crystal	system	theory	remark	interatomic distance between the reacting nitrogen and oxygen atoms at the transition state [angstrom]	interatomic distance between the reacting nitrogen and ruthenium atoms at the transition state [angstrom]	interatomic distance between the reacting oxygen and ruthenium atoms at the transition state [angstrom]
bare Ru(0001)	reaction Hf(NO3)4 → HfN4O12* (with its ring open) at a full inhibitor layer of acetic acid (bound by AcOH → C2H3O2* + ½ H2; 7.6 per nm²), 1.57 nm² cell	r2SCAN+rVV10	an inhibitor lifts off the surface, over an unknown barrier; includes a rearrangement of the surface; the inhibitors move aside, over an unknown barrier	1.67	2.50	1.87